Calculated properties

A surface O atom (bonded to Si, and to Hf of the adsorbate; 0.4 Å below the adsorbate-free surface's top heavy atom) beside the adsorbed product of the step O-H* + Hf(OiPr)4 → O-Hf(OiPr)3* + iPrOH on (101) face of alpha-cristobalite SiO2 carrying 4.9 hydroxyls per square nanometre as single silanols (areal coverage of 0.61 per square nanometer) was studied in r²SCAN ΔSCF on r²SCAN+rVV10 geometries (remark: its lab check passed, but had no case like this; the product may have lower forms), where its BE(O 1s) relative to E_vac of the surface prior to adsorption (single-line experimental calibration) equals 536.79 eV, its O 1s chemical shift referenced to the substrate's own O 1s line equals -1.18 eV, its ΔBE_initial(O 1s) vs. substrate peak equals -0.56 eV and its core-hole screening contribution to the O 1s BE shift relative to the substrate signal equals -0.62 eV.
Within r²SCAN ΔSCF on r²SCAN+rVV10 geometries, a surface O atom (bonded to 2 Hf, and to Ru of the adsorbate; 0.7 Å below the adsorbate-free surface's top heavy atom) beside the adsorbed product of the step O-H* + RuCp2 → O-Ru(C5H5)* + CpH on hydroxyl-covered monoclinic HfO2(-111) with OH densities of 2.3 nm⁻² (terminal) and 2.3 nm⁻² (bridging) (areal coverage of 0.76 per square nanometer) (remark: its lab check passed, but had no case like this; the product may have lower forms) is found to have a BE(O 1s) relative to E_vac of the surface prior to adsorption (single-line experimental calibration) of 534.82 eV, an O 1s chemical shift referenced to the substrate's own O 1s line of -0.38 eV, a ΔBE_initial(O 1s) vs. substrate peak of -0.24 eV and a core-hole screening contribution to the O 1s BE shift relative to the substrate signal of -0.14 eV.
Within PBEsol ΔSCF on r²SCAN+rVV10 geometries, a surface O atom (bonded to H and 2 Al, and to Hf of the adsorbate; donating 2 H bonds to O; level with the adsorbate-free surface's top heavy atom; one of 3 alike) beside intact adsorbed Hf(OMe)4 on hydroxylated α-Al2O3(0001), with 15.3 bridging OH per nm² (coverage 0.73 per nm²) (remark: its lab check passed, but had no case like this) is found to have a BE(O 1s) relative to E_vac of the surface prior to adsorption (single-line experimental calibration) of 535.75 eV and an O 1s chemical shift referenced to the substrate's own O 1s line of 1.41 eV.